DFT results

iridium monosilicide (Pnma), solute Bi atoms, chemical potentials bounded by the elemental phases or spontaneous vacancy formation, competing compounds not considered | PBEsol on r²SCAN geometries (remark: the same calculation in r2SCAN missed its lab check; this route is in doubt) | equilibrium activation energy of diffusion by Si vacancies, from its most stable site (Ir-rich): 3.09 eV | equilibrium activation energy of diffusion by Si vacancies, from its most stable site (Si-rich): 4.69 eV
titanium monosilicide (Pnma), solute Ge atoms, chemical potentials bounded by the elemental phases or spontaneous vacancy formation, competing compounds not considered | PBEsol on r²SCAN geometries (remark: the same calculation in r2SCAN missed its lab check) | equilibrium activation energy of diffusion by Si vacancies, from its most stable site (Ti-rich): 4.14 eV | equilibrium activation energy of diffusion by Si vacancies, from its most stable site (Si-rich): 5.85 eV
TiSi2 (Cmcm), dissolved K, rich limits set by the pure elements or spontaneous vacancies, ignoring other compounds | optB86b-vdW on r²SCAN geometries (remark: the same calculation in r2SCAN missed its lab check) | equilibrium activation energy of diffusion by Si vacancies, from its most stable site (Ti-rich): 0.29 eV | equilibrium activation energy of diffusion by Si vacancies, from its most stable site (Si-rich): 2.22 eV